Calculated properties

With r²SCAN+rVV10, we obtain for one Sn atom on an unsupported 1H-MoS2 monolayer in which a single Mo is replaced with Nb (at its landing site) a QTAIM charge of Sn of 0.77 e, an atomic moment of tin by Hirshfeld analysis of 0.62 Bohr magnetons, a total spin moment of the cell of 1 Bohr magnetons and a minimum Sn–S distance of 2.60 Å. Calculations on substitutional In on the Si site at the (111) extrinsic stacking fault in Si (elemental silicon) (space group Fd-3m, no. 227) (0 charge state, dopant plus its carrier as at high doping levels, with respect to its bulk site) with HSE06 on r²SCAN geometries (VASP) (remark: not checked against measurements; the cell has little or no gap) yield an E_seg (cubic stacking, 1.2 Å from the fault midplane) of -0.094 eV and an E_seg (hexagonal stacking, 2.0 Å from the fault midplane) of -0.125 eV. Calculations on the reaction Ti-O + HF → Ti-F + H-O of one molecule with one Ti-O bond in TiO2 glass (at one 1.79 Å bond picked for a low product, with the attacked Ti bonded to 5 O, and the leaving O to 2 Ti at an angle of 138° to the bond, at the transition state) with r²SCAN+rVV10 (remark: a learned potential made the glass; other bonds change too; the attacked bond doesn't fully break) yield a wavenumber of the imaginary mode with the remaining glass immobilised of 528 1/cm, a distance between the attacked Ti and the leaving O of 1.99 Å, a distance between the attacked Ti and the F of the molecule of 2.14 Å, a F–H distance (F from the molecule, H the transferred atom) of 1.21 Å and a separation between the departing oxygen and the hydrogen being transferred of 1.17 Å. Calculations on P on O's site in α-quartz SiO2 (space group P3221) (charge 0, spin 1/2, about C1 symmetry, nucleus: P with 2 Si at 2.16 to 2.17 Å, part of the defect and with the most spin) with PBEsol on HSE06 geometries yield an atomic spin population (Voronoi partitioning) of 0.753 electrons. Calculations on the oxidative-addition channel of the gas-phase Ir(acac)(CO) + NH3 reaction leading to IrH(acac)(NH2)(CO) (acac: acetylacetonate) with ωB97X-D3(BJ) yield a singlet TS entropy relative to isolated reactants (T = 298 K, p = 1 bar) of -152.2 J/(mol K) and a ΔE_ZPE (singlet TS minus separated reactants) of -2.2 kJ mol⁻¹. With B2GP-PLYP-D3(BJ)//ωB97X-D3(BJ), we obtain for the gas-phase ion-pair formation e⁻ + Mo(O)MeCl → MoMeCl⁺ + O⁻ + e⁻ (remark: not checked against measurements) a thermodynamic threshold energy at 0 K of 13.51 eV. With ωB97X-D3(BJ), we obtain for gaseous MoCp(allyl)⁻ (doublet, anion of: (allyl)(cyclopentadienyl)molybdenum) (remark: a ground state's spin is unsure) an energy of zero-point vibrations of 4.115 eV. Calculations on a Ru substitutional (RuC) in diamond (carbon) (overall spin moment 0 μB when the defect charge is 0, 1 μB when it is -1) with HISS yield a configuration coordinate displacement ΔQ for the 0/-1 transition of 1.60 amu^½ Å and a max. atomic displacement, 0/-1 of 0.15 Å.